DFT results

* α-cristobalite SiO2 (101) with silanol number αOH = 4.9 nm⁻² (single silanols), surface O atom (bonded to Si, and to Hf of the adsorbate; 0.3 Å below the adsorbate-free surface's top heavy atom) beside the adsorbed product of the step O-Hf(NEtMe)3* + MeOH → O-Hf(NEtMe)2(OMe)* + HNEtMe (earlier: Hf(NEtMe)4 binds at O-H and loses NEtMe as HNEtMe), adsorbate coverage of 0.61 per nm²: PBEsol ΔSCF on r2SCAN+rVV10 geometries (remark: its lab check passed, but had no case like this; the product may have lower forms) core-level O 1s binding energy (from the vacuum level of the adsorbate-free surface, calibrated to one measured line) 536.38 eV, core-level O 1s binding-energy shift (relative to the substrate's own line) -1.56 eV
* hydroxylated monoclinic HfO2(-111), with 2.3 terminal OH and 2.3 bridging OH per nm², surface O atom (bonded to 2 H and Hf; donating an H bond to O; 0.1 Å above the adsorbate-free surface's top heavy atom) beside reacted MeSO3H (split into CH3O3S (on Hf) and H (on O)), coverage 0.76 per nm²: PBEsol ΔSCF on r2SCAN+rVV10 geometries (remark: its lab check passed, but had no case like this; other products may be lower) core-level O 1s binding energy (from the vacuum level of the adsorbate-free surface, calibrated to one measured line) 538.52 eV, core-level O 1s binding-energy shift (relative to the substrate's own line) 3.17 eV
* H-covered Ru(0001) (θ = 1 ML, fcc sites), O atom (bonded to O, and to Ru of the surface; one of 2 alike) of intact adsorbed O3, adsorbate coverage of 0.99 per nm²: r2SCAN ΔSCF on r2SCAN+rVV10 geometries (remark: at best metastable, as a reacted form is lower; a bond of the surface opens) core-level O 1s binding energy (from the Fermi level, calibrated to one measured line) 530.38 eV
* pristine (0001) facet of α-phase Al2O3, O atom (bonded to H and C) of intact adsorbed EtCOOH, adsorbate coverage of 0.73 per nm²: HSE06 ΔSCF on r2SCAN+rVV10 geometries (remark: at best metastable, as a reacted form is lower; less sure, as electrons probably drifted into a level that the hole pulls down) core-level O 1s binding energy (from the vacuum level of the adsorbate-free surface, calibrated to one measured line) 541.11 eV, core-level O 1s binding-energy shift (relative to the substrate's own line) 5.88 eV
* a-Si3N4 with 4.3 NH2/nm² and 4.3 NH/nm², O atom (bonded to Ru, and to N of the surface) of intact adsorbed RuO4, adsorbate coverage of 0.86 per nm²: PBEsol ΔSCF on r2SCAN+rVV10 geometries (remark: its lab check passed, but had no case like this; one small patch, and a learned potential made the glass; the surface is metastable, as it has a lower form; a bond of the surface opens; less sure, as electrons probably drifted into a level that the hole pulls down) core-level O 1s binding energy (from the vacuum level of the adsorbate-free surface, calibrated to one measured line) 536.27 eV
* amorphous InGaZnO4 with 6.9 OH groups/nm², surface O atom (bonded to Ga and In, and to Ti of the adsorbate; 0.4 Å below the adsorbate-free surface's top heavy atom) beside the adsorbed product of the step O-H* + Ti(NMe2)4 → O-Ti(NMe2)3* + HNMe2, adsorbate coverage of 0.86 per nm²: r2SCAN ΔSCF on r2SCAN+rVV10 geometries (remark: its lab check passed, but had no case like this; one small patch, and a learned potential made the glass; the surface is metastable, as it has a lower form; the product may have lower forms) core-level O 1s binding energy (from the vacuum level of the adsorbate-free surface, calibrated to one measured line) 534.87 eV, core-level O 1s binding-energy shift (relative to the substrate's own line) 0.32 eV, initial-state part of the O 1s shift (relative to the substrate's own line) 0.23 eV, final-state (screening) part of the O 1s shift (relative to the substrate's own line) 0.09 eV
* clean monoclinic ZrO2(-111) surface, surface O atom (bonded to 3 Zr, and to Hf of the adsorbate; 0.6 Å below the adsorbate-free surface's top heavy atom) beside the adsorbed product of the step Hf(NEtMe)4 → Hf(NEtMe)3* + NEtMe*, adsorbate coverage of 0.75 per nm²: HSE06 ΔSCF on r2SCAN+rVV10 geometries (remark: its lab check passed, but had no case like this; the product may have lower forms) core-level O 1s binding energy (from the vacuum level of the adsorbate-free surface, calibrated to one measured line) 535.59 eV, core-level O 1s binding-energy shift (relative to the substrate's own line) 0.41 eV
* O-covered Ir(111) (0.25 ML, fcc sites, 2×2), O atom (in CO; bonded to C) of reacted CoCp(CO)2 (split into C6H5CoO (on Ir) and CO (on Ir)), adsorbate coverage of 0.98 per nm²: r2SCAN ΔSCF on r2SCAN+rVV10 geometries (remark: its lab check passed, but had no case like this; other products may be lower) core-level O 1s binding energy (from the Fermi level, calibrated to one measured line) 532.27 eV
* clean (010) surface of β-Ga2O3, surface O atom (bonded to 3 Ga; level with the surface's top heavy atom; one of 4 alike): HSE06 ΔSCF on r2SCAN+rVV10 geometries (remark: its lab check passed, but had no case like this; the surface is metastable, as it has a lower form) core-level O 1s binding energy (from the vacuum level, calibrated to one measured line) 536.64 eV, core-level O 1s binding-energy shift (relative to the substrate's own line) 0.35 eV
* clean (100) surface of MgO, surface O atom (bonded to H and 5 Mg; donating 2 H bonds to O; 0.1 Å above the adsorbate-free surface's top heavy atom) beside reacted HCOOH (split into CHO2 (on Mg) and H (on O)), adsorbate coverage of 0.71 per nm²: HSE06 ΔSCF on r2SCAN+rVV10 geometries (remark: other products may be lower) core-level O 1s binding energy (from the vacuum level of the adsorbate-free surface, calibrated to one measured line) 536.23 eV, core-level O 1s binding-energy shift (relative to the substrate's own line) 2.54 eV